Simulation summary

With Boltzmann equation in the hybrid HSE06, with Li's mass set to 108, we obtain for chalcopyrite LiGaTe2 (I-42d) (temperature: 300, mass of: Li, mass: 108.0) an average κL at 300 K (HSE06 BTE, one element's mass modified) of 2.73 W m-1 K-1, a κL along the highest-κL direction with one element's mass modified (BTE, HSE06, 300 K) of 3.11 W m-1 K-1, a smallest eigenvalue of κ_lat (HSE06, phonon BTE, T = 300 K, one element's mass altered) of 2.55 W m-1 K-1, a phonon thermal conductivity anisotropy (highest/lowest direction) at 300 K from the Boltzmann equation in HSE06, with mass substitution on one element of 1.22, an average κL without isotope scattering at 300 K (HSE06 BTE, one element's mass modified) of 2.79 W m-1 K-1 and a phonon ⟨Γ/ω⟩ at 300 K (HSE06, BTE, modified mass for one element) of 1.80 %.

With Boltzmann equation in the hybrid HSE06, with Ni's mass set to 200, we obtain for MgMn3NiO8 (No. 166) (temperature: 300, mass of: Ni, mass: 200.0) (remark: without scattering by spins) an average κL at 300 K (HSE06 BTE, one element's mass modified) of 13.72 W m-1 K-1, a κL along the highest-κL direction with one element's mass modified (BTE, HSE06, 300 K) of 16.29 W m-1 K-1, a smallest eigenvalue of κ_lat (HSE06, phonon BTE, T = 300 K, one element's mass altered) of 8.58 W m-1 K-1, a phonon thermal conductivity anisotropy (highest/lowest direction) at 300 K from the Boltzmann equation in HSE06, with mass substitution on one element of 1.90, an average κL without isotope scattering at 300 K (HSE06 BTE, one element's mass modified) of 14.09 W m-1 K-1 and a HSE06 phonon BTE thermal conductivity in the a direction at 300 K with a modified mass for one atomic species of 16.29 W m-1 K-1.

With Boltzmann equation in the hybrid HSE06, with K's mass set to 1, we obtain for KO8Pt4 (No. 12) (temperature: 300, mass of: K, mass: 1.0) (remark: without scattering by spins) an average κL at 300 K (HSE06 BTE, one element's mass modified) of 58.83 W m-1 K-1, a κL along the highest-κL direction with one element's mass modified (BTE, HSE06, 300 K) of 98.99 W m-1 K-1, a smallest eigenvalue of κ_lat (HSE06, phonon BTE, T = 300 K, one element's mass altered) of 1.19 W m-1 K-1, a phonon thermal conductivity anisotropy (highest/lowest direction) at 300 K from the Boltzmann equation in HSE06, with mass substitution on one element of 83.41, an average κL without isotope scattering at 300 K (HSE06 BTE, one element's mass modified) of 59.78 W m-1 K-1 and a HSE06 phonon BTE thermal conductivity in the a direction at 300 K with a modified mass for one atomic species of 98.80 W m-1 K-1.

With Boltzmann equation in the hybrid HSE06, with Mg's mass set to 112.4, we obtain for chalcopyrite As2MgSi (temperature: 300, mass of: Mg, mass: 112.4) an average κL at 300 K (HSE06 BTE, one element's mass modified) of 10.11 W m-1 K-1, a κL along the highest-κL direction with one element's mass modified (BTE, HSE06, 300 K) of 10.50 W m-1 K-1, a smallest eigenvalue of κ_lat (HSE06, phonon BTE, T = 300 K, one element's mass altered) of 9.35 W m-1 K-1, a phonon thermal conductivity anisotropy (highest/lowest direction) at 300 K from the Boltzmann equation in HSE06, with mass substitution on one element of 1.12, an average κL without isotope scattering at 300 K (HSE06 BTE, one element's mass modified) of 10.56 W m-1 K-1 and a phonon ⟨Γ/ω⟩ at 300 K (HSE06, BTE, modified mass for one element) of 0.73 %.

With Boltzmann equation in the hybrid HSE06, with Zn's mass set to 24.3, we obtain for ordered Mg0.8Zn0.2Se (No. 4) (temperature: 300, grain: 20, mass of: Zn, mass: 24.3) an average κL at 300 K (HSE06 BTE, one element's mass modified) of 15.44 W m-1 K-1, a κL along the highest-κL direction with one element's mass modified (BTE, HSE06, 300 K) of 16.63 W m-1 K-1, a smallest eigenvalue of κ_lat (HSE06, phonon BTE, T = 300 K, one element's mass altered) of 14.57 W m-1 K-1, a phonon thermal conductivity anisotropy (highest/lowest direction) at 300 K from the Boltzmann equation in HSE06, with mass substitution on one element of 1.14, an average κL without isotope scattering at 300 K (HSE06 BTE, one element's mass modified) of 16.41 W m-1 K-1 and a phonon ⟨Γ/ω⟩ at 300 K (HSE06, BTE, modified mass for one element) of 0.83 %.

Calculations on Al3CuSb2Te2 (No. 115) (temperature: 300, grain: 20, mass of: Sb, mass: 74.9) with Boltzmann equation in the hybrid HSE06, with Sb's mass set to 74.9 yield an average κL at 300 K (HSE06 BTE, one element's mass modified) of 11.67 W m-1 K-1, a κL along the highest-κL direction with one element's mass modified (BTE, HSE06, 300 K) of 14.01 W m-1 K-1, a smallest eigenvalue of κ_lat (HSE06, phonon BTE, T = 300 K, one element's mass altered) of 6.97 W m-1 K-1, a phonon thermal conductivity anisotropy (highest/lowest direction) at 300 K from the Boltzmann equation in HSE06, with mass substitution on one element of 2.01, an average κL without isotope scattering at 300 K (HSE06 BTE, one element's mass modified) of 11.95 W m-1 K-1 and a phonon ⟨Γ/ω⟩ at 300 K (HSE06, BTE, modified mass for one element) of 0.76 %.

With Boltzmann equation in the hybrid HSE06, with Ca's mass set to 138.9, we obtain for Ca2VN3 (C2/c) (temperature: 300, mass of: Ca, mass: 138.9) an average κL at 300 K (HSE06 BTE, one element's mass modified) of 2.39 W m-1 K-1, a κL along the highest-κL direction with one element's mass modified (BTE, HSE06, 300 K) of 2.61 W m-1 K-1, a smallest eigenvalue of κ_lat (HSE06, phonon BTE, T = 300 K, one element's mass altered) of 2.20 W m-1 K-1, a phonon thermal conductivity anisotropy (highest/lowest direction) at 300 K from the Boltzmann equation in HSE06, with mass substitution on one element of 1.18, an average κL without isotope scattering at 300 K (HSE06 BTE, one element's mass modified) of 2.41 W m-1 K-1 and a phonon ⟨Γ/ω⟩ at 300 K (HSE06, BTE, modified mass for one element) of 2.70 %.

With Boltzmann equation in the hybrid HSE06, with Hg's mass set to 65, we obtain for Cu2HgSe2SiTe2 (No. 42) (temperature: 300, mass of: Hg, mass: 65.0) an average κL at 300 K (HSE06 BTE, one element's mass modified) of 1.34 W m-1 K-1, a κL along the highest-κL direction with one element's mass modified (BTE, HSE06, 300 K) of 1.51 W m-1 K-1, a smallest eigenvalue of κ_lat (HSE06, phonon BTE, T = 300 K, one element's mass altered) of 1.23 W m-1 K-1, a phonon thermal conductivity anisotropy (highest/lowest direction) at 300 K from the Boltzmann equation in HSE06, with mass substitution on one element of 1.23, an average κL without isotope scattering at 300 K (HSE06 BTE, one element's mass modified) of 1.35 W m-1 K-1 and a phonon ⟨Γ/ω⟩ at 300 K (HSE06, BTE, modified mass for one element) of 5.66 %.